DFT results

| Compound | Symmetry | Functional | Remark | Energy of mixing from CrGe2Se3 and CrGe2S3 in the Immm structure [meV/atom] |
|---|---|---|---|---|
| CrGe₂SeS₂ | Immm, #71 | r2SCAN meta-GGA | doubtful: the cell and its end members may not have kept one structure | 9.047 |